First-principles data

amorphous Al2O3, reaction Al-O + H2 → Al-H + H-O of one molecule with one Al-O bond, at one 1.83 Å bond picked for a low transition state and for a low product, with the attacked Al bonded to 5 O, and the leaving O to 3 Al at angles of 118° and 148° to the bond
functional: r2SCAN+rVV10
remark: barely checked against measurements; a learned potential made the glass; other bonds change too; probably about 0.2 eV too low, to judge by coupled cluster on molecules; the search is unsure in glasses with a metal
E_a (from the molecule's lowest state next to the bond): 0.29 eV

clean Si(001)-2×1, with its top layer of Ge, reaction N (adatom) + Ge (top layer) → N (top layer) + Ge (adatom) (an adatom's exchange into the top layer), 2.36 nm² cell
functional: r2SCAN+rVV10
remark: not checked against measurements
barrier height: 0.33 eV
reverse activation energy: 1.25 eV
overall activation energy, largest rise from any state to a later one: 0.33 eV

pristine TiN(100), reaction PhNMe2 → C8H10N* + H* (by C-H scission, with the H going to the surface's N; PhNMe2 = N,N-dimethylaniline), simulation cell cross-section 1.16 nm²
functional: optB88-vdW//r2SCAN+rVV10
remark: r2SCAN+rVV10 missed its lab check on barriers
transition-state energy relative to the adsorbed state: 1.52 eV
saddle-point energy relative to the isolated reactants: 0.11 eV

Si0.5Ge0.5(100)-(2×1), with one H on each dimer atom, reaction Ge-H* + GeH4 → Ge-GeH3* + H2, 1.22 nm² cell
functional: HSE06-D3(BJ)//r2SCAN+rVV10
remark: r2SCAN+rVV10 missed its lab check on barriers; one random arrangement of the alloy
transition-state energy relative to the adsorbed state: 2.03 eV
saddle-point energy relative to the isolated reactants: 1.71 eV

2×2 Ga adatom structure of clean GaN(000-1), reaction H2(g) → H* + H* (dissociative adsorption; H goes to the N rest atom and H to the Ga adatom) at an adatom and the nearest rest atom (bare Ga and bare N), periodic surface cell, 1.05 nm²
functional: RPBE//r2SCAN+rVV10
remark: r2SCAN+rVV10 missed its lab check on barriers
forward reaction barrier from the adsorbed state: 0.39 eV
energy of the transition state above the separated reactants: 0.40 eV
reverse activation energy: 2.93 eV

clean (010) surface of orthorhombic NiSi (Pnma setting with b < a and b < c), etch step CCl4(g) → CCl2 (on 2 Ni) + 2 Cl (each on 1 Si), where the CCl2 is held only through its Cl, with no bond from its C to the surface (CCl4 breaking its C-Cl bond), 1.13 nm^2 surface supercell
functional: r2SCAN+rVV10
remark: not checked against measurements; the surface is metastable, as it has a lower form
intrinsic barrier from the adsorbed state: 0.12 eV
ΔE_TS (relative to the separated reactants): -0.64 eV
overall energy barrier (largest energy rise from any state to any later state): 0.12 eV

amorphous TiO2 with 4.1 OH per 100 Å² of surface, reaction O-H* + SiMe2(NMe2)2 → O-SiMe2(NMe2)* + HNMe2 (SiMe2(NMe2)2 = bis(dimethylamino)dimethylsilane), simulation cell cross-section 1.46 nm²
functional: HSE06-D3(BJ)//r2SCAN+rVV10
remark: r2SCAN+rVV10 missed its lab check on barriers; one patch of a glass that a learned potential made; the saddle may be that of another motion
transition-state energy relative to the adsorbed state: 0.22 eV
saddle-point energy relative to the isolated reactants: -1.10 eV

H-terminated 4H-SiC(0001) (one H per surface Si atom), reaction Si-H* + Hf(NMe2)4 → Si-NMe2* + HfH(NMe2)3 (Hf(NMe2)4 = tetrakis(dimethylamido)hafnium), simulation cell cross-section 0.98 nm²
functional: r2SCAN+rVV10
remark: this method missed its lab check on barriers; on the hexagonally stacked one of this polytype's two terraces
transition-state energy relative to the adsorbed state: 2.00 eV
saddle-point energy relative to the isolated reactants: 1.41 eV

Si(100)-(2×1) slab fully Cl-capped at the dimers, one Cl per dimer atom, etch step Cl2(g) → Cl (held as an anion, near the surface but with no covalent bond to it) + Cl (on the site's own Si and its neighbour Si), with the surface's Si-Si (the named bond) parted (the first reaction of Cl2 near the Si-Si dimer bond of (*Si)2(*SiCl)SiCl), 1.18 nm^2 surface supercell
functional: HSE06-D3(BJ)//r2SCAN+rVV10 with a ωB97M-V cluster correction
remark: r2SCAN+rVV10 missed its lab check on barriers; another bond may react more easily
intrinsic barrier from the adsorbed state: 0.98 eV
ΔE_TS (relative to the separated reactants): 0.80 eV
reverse activation energy: 0.73 eV
overall energy barrier (largest energy rise from any state to any later state): 0.98 eV

monoclinic HfO2(-111) hydroxylated with 2.3 terminal OH, 2.3 bridging OH and 2.3 H2O per nm², etch step *Hf + *OH + HCl(g) → *Hf-Cl + H2O(g) (HCl turning OH into H2O), 1.31 nm^2 surface supercell
functional: r2SCAN+rVV10
remark: not checked against measurements; no saddle was found
energy barrier from the start of the reaction path: 0.00 eV
max_(i<j) (E_j − E_i) along the reaction path, including desorption: 1.17 eV

Mo(110), with half a layer of O in threefold hollows (2×1), etch step *Mo + *OH + HCl(g) → *Mo-Cl + H2O(g) (HCl turning OH into H2O; once the site has reacted with 1 HCl), 1.12 nm² cell
functional: rev-vdW-DF2//r2SCAN+rVV10
remark: not checked against measurements
intrinsic barrier from the adsorbed state: 0.43 eV
ΔE_TS (relative to the separated reactants): -0.01 eV
reverse barrier from the adsorbed products: 0.98 eV

bare W(110), reaction Mo(cht)(CO)3 → Mo(cht)(CO)2* + CO* (Mo(cht)(CO)3 = tricarbonyl(cycloheptatriene)molybdenum), 1.13 nm² cell
functional: optB88-vdW//r2SCAN+rVV10
remark: r2SCAN+rVV10 missed its lab check on barriers; the adsorbed molecule has a nearly broken bond
transition-state energy relative to the adsorbed state: 0.50 eV

otherwise Cl-saturated Ge(001)(2×1), reaction Si2H6(g) → SiH3* + SiH3* (dissociative adsorption) at the two atoms of one dimer (bare Ge and bare Ge), periodic surface cell, 2.56 nm²
functional: r2SCAN+rVV10
remark: this method missed its lab check on barriers; the saddle may be that of another motion
forward reaction barrier from the adsorbed state: 0.56 eV
energy of the transition state above the separated reactants: -0.39 eV
reverse activation energy: 1.84 eV
overall activation energy, largest rise from any state to a later one: 0.56 eV

amorphous SiO2 with one OH group per six Si atoms (Si36O75H6 model), reaction Si-OH + HCl → Si-Cl + H2O of one molecule with one Si-OH bond, for the bond with the lowest-energy transition state found
functional: r2SCAN+rVV10
remark: barely checked against measurements; the glass is a bond-switching model; probably about 0.2 eV too low, to judge by coupled cluster on molecules
E_a (from the molecule's lowest state next to the bond): 0.91 eV

amorphous Ta2O5 with 4.7 OH per nm², reaction O-H* + Hf(MeCp)2Me2 → O-Hf(MeCp)2Me* + CH4 (Hf(MeCp)2Me2 = dimethylbis(methylcyclopentadienyl)hafnium), 1.27 nm² cell
functional: optB88-vdW//r2SCAN+rVV10
remark: r2SCAN+rVV10 missed its lab check on barriers; one patch of a glass that a learned potential made; the saddle covers only part of the step; the slab has a lower form
transition-state energy relative to the adsorbed state: 0.40 eV
saddle-point energy relative to the isolated reactants: -1.19 eV

zinc-blende ZnS(110), with one H2S for each top Zn, a third of them split into SH and H, etch step *Zn + *SH + HBr(g) → *Zn-Br + H2S(g) (HBr turning SH into H2S), 1.22 nm^2 surface supercell
functional: HSE06-D3(BJ)//r2SCAN+rVV10
remark: not checked against measurements; a barrierless path may exist; the reference surface relaxed to a lower form; the saddle covers only part of the step
forward barrier measured from an intermediate: 0.41 eV
ΔE_TS (relative to the separated reactants): -0.14 eV

amorphous SiO2 with 4.1 OH per nm², etch step (*O)3Si(OH) + H2O(g) + NH3(g) → (*O)2Si(OH)2 + *OH + NH3(g) (H2O breaking the Si-O back bond, with NH3 as the proton's relay), at the Si that starts bonded to O at 1.59, O at 1.62, O at 1.64 and O at 1.65 Å, whose 1.62 Å bond breaks, 1.45 nm² cell
functional: HSE06-D3(BJ)//r2SCAN+rVV10
remark: r2SCAN+rVV10 missed its lab check on barriers; one patch of a glass that a learned potential made; one site of one small amorphous model; the saddle covers only part of the step; the surface is metastable, as it has a lower form
ΔE‡ relative to the adsorbed reactants: 1.14 eV
ΔE_TS vs. isolated reactants: -0.43 eV
reverse barrier from the adsorbed products: 0.16 eV

hydroxylated m-ZrO2(-111) with 4.5 × 10¹⁴ bridging OH/cm², reaction O-H* + RuCpEt(CO)2 → O-RuEt(CO)2* + CpH (RuCpEt(CO)2 = dicarbonyl(cyclopentadienyl)(ethyl)ruthenium), simulation cell cross-section 1.33 nm²
functional: r2SCAN+rVV10
remark: this method missed its lab check on barriers
transition-state energy relative to the adsorbed state: 1.31 eV
saddle-point energy relative to the isolated reactants: 0.35 eV

Cu2O(100) with 5.6 bridging OH/nm² (model of native copper oxide), reaction C4H12NOSi* + H2 → C4H13NOSi + H* at a full inhibitor layer of bis(dimethylamino)dimethylsilane (bound by SiMe2(NMe2)2 + H* → SiC4H12N* + C2H7N; 1.4 per nm²), simulation cell cross-section 1.43 nm²
functional: optB88-vdW//r2SCAN+rVV10
remark: r2SCAN+rVV10 missed its lab check on layers' densities and losses
transition-state energy relative to the adsorbed state: 0.99 eV
saddle-point energy relative to the isolated reactants: 0.94 eV
adsorbed-product state energy with respect to the isolated reactants: 0.81 eV
reaction energy to the fully separated products, referenced to the separated reactants: 1.11 eV
product desorption energy: 0.30 eV

amorphous Si3N4 with surface densities of 4.3 NH2 and 4.3 NH per nm², reaction ZrCl4 → ZrCl3* + Cl*, simulation cell cross-section 1.16 nm²
functional: optB88-vdW//r2SCAN+rVV10
remark: r2SCAN+rVV10 missed its lab check on barriers; its edge-sharing tetrahedra may be unusually reactive; one patch of a glass that a learned potential made; the slab has a lower form
transition-state energy relative to the adsorbed state: 1.30 eV
saddle-point energy relative to the isolated reactants: -0.74 eV

Co (0001), bare, reaction MoF6 → MoF5* + F*, simulation cell cross-section 0.84 nm²
functional: rev-vdW-DF2//r2SCAN+rVV10
remark: r2SCAN+rVV10 missed its lab check on barriers
transition-state energy relative to the adsorbed state: 0.70 eV
saddle-point energy relative to the isolated reactants: -0.52 eV

hydroxylated rutile SnO2(110) with 4.7 terminal OH and 4.7 μ-OH per nm², reaction O-H* + SnCl4 → O-SnCl3* + HCl (first ligand exchange), periodic surface cell, 1.29 nm²
functional: r2SCAN+rVV10
remark: this method missed its lab check on barriers; a higher saddle may lie on the way; no saddle was found; sensitive to the slab's thickness
forward reaction barrier from the adsorbed state: 1.22 eV
ΔE‡_overall, largest rise from any state to a subsequent one, desorption step included: 1.22 eV

clean GaAs(110), reaction AsH3(g) → AsH2* + H* (dissociative adsorption; AsH2 goes to the Ga atom and H to the As atom) at two bonded surface atoms (bare Ga and bare As), 1.35 nm² cell
functional: HSE06-D3(BJ)//r2SCAN+rVV10
remark: r2SCAN+rVV10 missed its lab check on barriers
forward reaction barrier from the adsorbed state: 1.25 eV
energy of the transition state above the separated reactants: 0.41 eV
reverse activation energy: 1.32 eV

hydroxylated bixbyite In2O3(111) with 3.4 bridging OH/nm², reaction O-H* + O-Sn(NMe2)3* → (O)2Sn(NMe2)2* + HNMe2 (later ligand exchange; following O-H* + Sn(NMe2)4 → O-Sn(NMe2)3* + HNMe2; the grafted Sn is bonded to one O of the surface), periodic surface cell, 1.78 nm²
functional: HSE06-D3(BJ)//r2SCAN+rVV10
remark: r2SCAN+rVV10 missed its lab check on barriers; a higher saddle may lie on the way; the saddle covers only a later part of the step
barrier height: 1.19 eV
reverse barrier from the adsorbed products: 0.01 eV

amorphous InGaZnO4 with 6.9×10¹⁴ OH/cm², reaction O-H* + WF6 → O-WF5* + HF (first ligand exchange), periodic surface cell, 1.16 nm²
functional: RPBE//r2SCAN+rVV10
remark: r2SCAN+rVV10 missed its lab check on barriers; a lower path may exist; one patch of a glass that a learned potential made; other bonds change too
forward reaction barrier from the adsorbed state: 0.08 eV
energy of the transition state above the separated reactants: 0.04 eV
reverse barrier from the adsorbed products: 0.67 eV
ΔE‡_overall, largest rise from any state to a subsequent one, desorption step included: 0.38 eV

Cu (111), bare, reaction Hacac → acac* + H* (by O-H scission; Hacac = acetylacetone (enol)), simulation cell cross-section 0.88 nm²
functional: r2SCAN+rVV10
remark: this method missed its lab check on barriers
transition-state energy relative to the adsorbed state: 1.00 eV
saddle-point energy relative to the isolated reactants: 0.19 eV

bare Al(111), reaction MoCl5 → MoCl4* + Cl* (dissociative adsorption), 1.10 nm² cell
functional: rev-vdW-DF2//r2SCAN+rVV10
remark: r2SCAN+rVV10 missed its lab check on barriers
forward reaction barrier from the adsorbed state: 0.06 eV
energy of the transition state above the separated reactants: -3.39 eV
reverse activation energy: 0.60 eV

HfF4(100) slab, ligand transfer F* + Si(CH3)4 → CH3* + SiF(CH3)3, which hands CH3 to a top Hf atom (originally bonded to 6 F), 1.52 nm^2 surface supercell
functional: ωB97M-V//r2SCAN+rVV10
remark: r2SCAN+rVV10 missed its lab check on barriers
intrinsic barrier from the adsorbed state: 1.37 eV
ΔE_TS (relative to the separated reactants): 0.79 eV
reverse barrier from the adsorbed products: 1.21 eV
max_(i<j) (E_j − E_i) along the reaction path, including desorption: 1.37 eV

clean InAs(001)-β2(2×4), reaction AsH3(g) → AsH2* + H* (dissociative adsorption) at the two atoms of one dimer (bare As and bare As), top dimer, 2.96 nm² surface cell
functional: RPBE//r2SCAN+rVV10
remark: r2SCAN+rVV10 missed its lab check on barriers; the saddle may be that of another motion
activation barrier from an intermediate: 1.28 eV
energy of the transition state above the separated reactants: 1.11 eV
barrier for the back reaction out of an intermediate: 1.34 eV

hydrogenated amorphous silicon, with 10% H (modelled as H12Si108), reaction Si-H + H2O → Si-OH + H2 of one molecule with one Si-H bond, at one 1.49 Å bond picked as typical, with the attacked Si bonded to H at 1.49, H at 1.49, Si at 2.30 and Si at 2.30 Å, and the leaving H to 1 Si
functional: r2SCAN on r2SCAN+rVV10 geometries
remark: barely checked against measurements; a learned potential made the glass; probably about 0.2 eV too low, to judge by coupled cluster on molecules
E_a (from the molecule's lowest state next to the bond): 1.19 eV